Computed values

| Crystal | Space group | Theory | ΔHf [eV atom⁻¹] |
|---|---|---|---|
| Ni3ZnN | Pm-3m | GGA-PBE | -0.12 |
| Sr2MgWO6 | Fm-3m | GGA-PBE | -2.74 |